- baddeleyite-type hafnium(IV) oxide, Vac_O-Sr_Hf complex, charge +1, spin 1/2, on the O site with 3 Hf at a mean 2.08 Å, about C1 symmetry: DD-PBE0 on HSE06 geometries (remark: this charge is never the stable one) summed spin population Σρ(Hf) -0.03 electrons, summed spin population Σρ(O) 1.02 electrons, summed spin population Σρ(Sr) 0.01 electrons